Simulation summary

crystal & space group & system & theory & hybrid-DFT (HSE06) adsorption energy for *H [eV] \\
\hline
Cd$_{2}$SiS$_{4}$ & I-42m & (1 0 1) face & the study of adsorption in HSE06 (starting from r2SCAN's structures) & 1.71 \\